DFT results

Zr6RhAl2 (P-62m, #189) was studied in DFT (r2SCAN) (remark: metallic, and in good metals electrons carry most of the heat), where its B/G equals 1.97, its longitudinal acoustic velocity equals 5.46 km s⁻¹, its transverse wave speed cT equals 3.00 km s⁻¹, its mean sound speed equals 3.35 km s⁻¹, its TD equals 363 K and its minimum lattice thermal conductivity equals 0.85 W m⁻¹ K⁻¹.
MgAg6Ga2 (C2/m, #12) was studied in DFT (r2SCAN) (remark: metallic, and in good metals electrons carry most of the heat), where its B/G equals 4.41, its longitudinal acoustic velocity equals 3.66 km s⁻¹, its transverse wave speed cT equals 1.53 km s⁻¹, its mean sound speed equals 1.73 km s⁻¹, its TD equals 199 K and its minimum lattice thermal conductivity equals 0.56 W m⁻¹ K⁻¹.
NiPdPt4 (P4/mmm, #123) was studied in DFT (r2SCAN) (remark: metallic, and in good metals electrons carry most of the heat), where its B/G equals 2.97, its longitudinal acoustic velocity equals 4.41 km s⁻¹, its transverse wave speed cT equals 2.13 km s⁻¹, its mean sound speed equals 2.39 km s⁻¹, its TD equals 292 K and its minimum lattice thermal conductivity equals 0.81 W m⁻¹ K⁻¹.
C4H20FO4P (I4_1/a, #88) was studied in r2SCAN+rVV10, where its B/G equals 2.62, its longitudinal acoustic velocity equals 4.63 km s⁻¹, its transverse wave speed cT equals 2.33 km s⁻¹, its mean sound speed equals 2.61 km s⁻¹, its TD equals 396 K and its minimum lattice thermal conductivity equals 1.3 W m⁻¹ K⁻¹.
Within DFT (r2SCAN), Mg4Rh3Pt (I4/mmm, #139) (remark: metallic, and in good metals electrons carry most of the heat) is found to have a B/G of 1.95, a longitudinal acoustic velocity of 5.13 km s⁻¹, a transverse wave speed cT of 2.83 km s⁻¹, a mean sound speed of 3.16 km s⁻¹, a TD of 382 K and a minimum lattice thermal conductivity of 0.99 W m⁻¹ K⁻¹.
VNi2B4 (Immm, #71) was studied in DFT (r2SCAN) (remark: metallic, and in good metals electrons carry most of the heat), where its B/G equals 1.75, its longitudinal acoustic velocity equals 8.83 km s⁻¹, its transverse wave speed cT equals 5.03 km s⁻¹, its mean sound speed equals 5.59 km s⁻¹, its TD equals 837 K and its minimum lattice thermal conductivity equals 2.7 W m⁻¹ K⁻¹.
Within DFT (r2SCAN), Nb3GaN (Cmcm) (remark: metallic, and in good metals electrons carry most of the heat) is found to have a B/G of 2.17, a longitudinal acoustic velocity of 6.54 km s⁻¹, a transverse wave speed cT of 3.49 km s⁻¹, a mean sound speed of 3.90 km s⁻¹, a TD of 476 K and a minimum lattice thermal conductivity of 1.3 W m⁻¹ K⁻¹.
Hf5Ga3 (P6_3/mcm, #193) was studied in DFT (r2SCAN) (remark: metallic, and in good metals electrons carry most of the heat), where its B/G equals 1.58, its longitudinal acoustic velocity equals 4.48 km s⁻¹, its transverse wave speed cT equals 2.63 km s⁻¹, its mean sound speed equals 2.91 km s⁻¹, its TD equals 322 K and its minimum lattice thermal conductivity equals 0.75 W m⁻¹ K⁻¹.